## TiN(111) terminated by a full monolayer of NH on the next-layer N sites, band of the Mo-N stretch of N bonded to Mo and three Ti (mixed with the symmetric Ti-N stretch of N bonded to Mo and three Ti; one mode per cell) at the reacting site after the step N-H* + MoO2Cl2 → N-MoO2Cl* + HCl, 0.9 nm² cell
rev-vdW-DF2 results
remark: such values missed their lab check in r2SCAN+rVV10; an idealized termination; the product may have lower forms
ν̃_harm: 785 cm^-1

## cubic BAs (F-43m), C on As's site next to a vacancy of B, charge -1, C3v symmetry, local vibrational mode: the 2nd highest of 5, mostly of atoms other than the defect's C, 2-fold degenerate, in a phonon gap
r²SCAN results
remark: its lab check passed, but had no case like this; the ground state's spin is unsure; another spin is lower in r2SCAN
ν_harm: 552 cm^-1
harmonic wavenumber for a supercell of 64 lattice sites with single-k-point sampling: 557 cm^-1

## diamond-cubic Ge (Fd-3m), Sn on Ge's site next to interstitial H, at the measured lattice, charge -1, C3v symmetry, local vibrational mode: the 2nd highest of 2, a bend or wag of H across its bond to Ge, 2-fold degenerate
HSE results
remark: the cell may be too small
harmonic wavenumber for a supercell of 64 lattice sites with single-k-point sampling: 803 cm^-1

## bare a-InGaZnO₄ (amorphous InGaZnO₄) surface, band of the antisymmetric deformation of CH3 bonded to Al (2 modes per cell) at the reacting site after the step AlMe2* → AlMe* + Me* (earlier: AlMe3 monomer dissociates at its bond to Me), 1.2 nm² cell
r2SCAN+rVV10 results
remark: such values missed their lab check in r2SCAN+rVV10; one small patch, and a learned potential made the glass; the product may have lower forms
intensity-weighted centroid of the harmonic frequencies: 1448 cm^-1
harmonic frequency with H replaced by D: 1046 cm^-1

## pristine m-ZrO₂(-111) surface, band of the antisymmetric deformation of CH3 bonded to N (mixed with the umbrella of CH3 bonded to N; the lower in wavenumber of 2 such; one mode per cell) at the reacting site after the step SiMe3(NMe2) → SiMe3* + NMe2*, 1.3 nm² cell
GGA-PBEsol results
remark: such values missed their lab check in r2SCAN+rVV10; the product may have lower forms
ν̃_harm: 1404 cm^-1

## β-Si3N4(0001) with 6.0 NH2 and 6.0 NH per nm², band of the wag of NH2 bonded to Hf and Si (one mode per cell) at the reacting site before the step N-Hf(NH2)(NMe2)2* + NH3 → N-Hf(NH2)2(NMe2)* + HNMe2 (earlier: Hf(NMe2)4 binds at N-H and loses NMe2 as HNMe2, then NH3 replaces the grafted group's NMe2 with NH2, releasing HNMe2), 1.5 nm² cell
rev-vdW-DF2 results
remark: such values missed their lab check in r2SCAN+rVV10
ν̃_harm: 801 cm^-1

## otherwise H-terminated Si(110), band of the bend of SiH bonded to three Si (4 modes per cell) beside the reacting site before the step SiHCl3(g) → SiHCl2* + Cl* (at two bonded surface atoms (bare Ge and bare Ge)), 1.3 nm² cell
rev-vdW-DF2 results
intensity-weighted centroid of the harmonic frequencies: 600 cm^-1

## hydroxylated α-Al2O3(0001), with 15.3 bridging OH per nm², band of the O-H stretch of hydrogen-bonded OH bonded to two Al (the higher in wavenumber of 2 such; one mode per cell) at the reacting site before the step O-H* + O-HfCl3* → (O)2HfCl2* + HCl (earlier: HfCl4 binds at O-H and loses Cl as HCl), 1.4 nm² cell
GGA-PBEsol results
remark: such values missed their lab check in r2SCAN+rVV10
ν̃_harm: 3522 cm^-1

## bare Ru(0001), band of the wag of H bonded to Ru and Si (the lower in wavenumber of 2 such; one mode per cell) at the reacting site before the step SiH3* → SiH2* + H* (earlier: SiH4 dissociates at its bond to H), 1.0 nm² cell
rev-vdW-DF2 results
remark: such values missed their lab check in r2SCAN+rVV10; other bonds also changed, which the equation doesn't show
ν̃_harm: 328 cm^-1

## α-cristobalite SiO2(101) with 4.9 single silanols per nm², loss peak (mostly the C-H stretch of CH bonded to two C and Hf) in the infrared difference spectrum (after less before, reacting groups only, field normal to the surface, 20 cm-1 line width) of the step O-Hf(C5H5)2Cl* + H2O → O-Hf(C5H5)2(OH)* + HCl (earlier: HfCp2Cl2 binds at O-H and loses Cl as HCl), 1.6 nm² cell
r2SCAN+rVV10 results
remark: such values missed their lab check in r2SCAN+rVV10; the product may have lower forms
ν̃_harm: 3266 cm^-1

## hafnia (HfO₂) (No. 29), complex of a vacant Hf site and Hf-site Si, charge -4, C1 symmetry, local vibrational mode: the 2nd highest of 3, mainly a stretch of O-Si
r²SCAN results
remark: its lab check passed, but had no case like this
ν_harm: 869 cm^-1
harmonic frequency with the defect's ²⁸Si replaced by ³⁰Si: 860 cm^-1
harmonic vibrational frequency with ¹⁸O substituted for ¹⁶O at an O site 1.65 Å from the defect Si atom: 849 cm^-1

## wurtzite gallium(III) nitride (No. 186), complex of N-site F and Ga-site Be, charge -1, C1 but nearly Cs symmetry, local vibrational mode: the highest of 4
HSE06 at r2SCAN's lattice results
remark: may lie within the host's longitudinal optical band
ν_harm: 762 cm^-1

## zinc-blende ZnSe, complex of Zn-site Li and Zn-site Al, charge 0, Cs symmetry, local vibrational mode: the highest of 6, mainly a stretch of Se-Li
HSE06 at r2SCAN's lattice results
harmonic wavenumber for a supercell of 64 lattice sites with single-k-point sampling: 426 cm^-1

## A-lanthana, complex of O-site N and La-site Hf, charge 0, at a 4-fold site of O, C3v symmetry, local vibrational mode: the 3rd highest of 3, mostly of atoms other than the defect's N, 2-fold degenerate
PBEsol at r2SCAN's lattice results
remark: its lab check passed, but had no case like this; may lie within the host's longitudinal optical band
ν_harm: 553 cm^-1

## 4H-silicon carbide (No. 186), complex of O in an interstitial position and Si-site Be, 4H polytype, charge -1, Cs symmetry, local vibrational mode: the highest of 4, mainly a stretch of C-O
PBEsol at r2SCAN's lattice results
ν_harm: 1268 cm^-1

## clean Mo(110), band of the Si-H stretch of SiH bonded to three Mo (one mode per cell) at the reacting site before the step SiH3* → SiH2* + H* (earlier: SiH4 dissociates at its bond to H), 1.1 nm² cell
GGA-PBEsol results
remark: such values missed their lab check in r2SCAN+rVV10
ν̃_harm: 2129 cm^-1

## bare Rh(111), band of the antisymmetric Rh-O stretch of O bonded to three Rh (2 modes per cell) at the reacting site after the step OMe* → O* + CH3* (earlier: OMe is adsorbed alone), 1.0 nm² cell
r2SCAN+rVV10 results
remark: such values missed their lab check in r2SCAN+rVV10; the product may have lower forms
intensity-weighted centroid of the harmonic frequencies: 390 cm^-1
harmonic frequency with H replaced by D: 390 cm^-1

## clean Ir(111), gain peak (mostly the antisymmetric deformation of CH3 bonded to C) in the infrared difference spectrum (after less before, reacting groups only, field normal to the surface, 20 cm-1 line width) of the step ZnEt2 → ZnEt* + Et*, 1.0 nm² cell
r2SCAN+rVV10 results
remark: such values missed their lab check in r2SCAN+rVV10; noisy force constants; the product may have lower forms
ν̃_harm: 1438 cm^-1